Calculated properties

Ni2 O5 Sr3 (Immm, orthorhombic) | r2SCAN+U | shear modulus 76 GPa | Young's modulus 189 GPa
ScAlCO (P63mc) | r2SCAN | shear modulus 128 GPa | Young's modulus 312 GPa
Cu1 Ni3 O4 (Cmmm, orthorhombic) | r2SCAN+U | shear modulus 90 GPa | Young's modulus 235 GPa
ReO3-type CaZrF6 | r2SCAN | shear modulus 24 GPa | Young's modulus 64 GPa
Fe5Al6 (I4/mmm) | r2SCAN | shear modulus 100 GPa | Young's modulus 236 GPa
rock-salt SiTe | r2SCAN+rVV10 | shear modulus 47 GPa | Young's modulus 111 GPa
WC-type OsB | r2SCAN | shear modulus 233 GPa | Young's modulus 579 GPa
Be1 Hg2 Te3 (Cmc2_1, orthorhombic) | r2SCAN | shear modulus 20 GPa | Young's modulus 52 GPa
TiO(SO4)·H2O (P212121) | r2SCAN+rVV10 | shear modulus 29 GPa | Young's modulus 71 GPa
HgTe (F-43m) | r2SCAN+rVV10 | shear modulus 13.2 GPa | Young's modulus 36 GPa; vs measured: shear modulus = 14.6 GPa (290 K, Hill average from single-crystal stiffnesses), Young's modulus = 39.4 GPa (290 K, Hill average from single-crystal stiffnesses)
Li2 N2 Zr1 (P-3m1, trigonal) | r2SCAN | shear modulus 122 GPa | Young's modulus 285 GPa
CaNi4As3 (P4/mmm) | r2SCAN | shear modulus 42 GPa | Young's modulus 112.3 GPa